Simulation summary

The (101) surface of NbVF6 (P-1) (ending in half a plane of F over F, from the bulk band edges) was studied in r2SCAN+U, where its ionization potential equals 4.7 eV.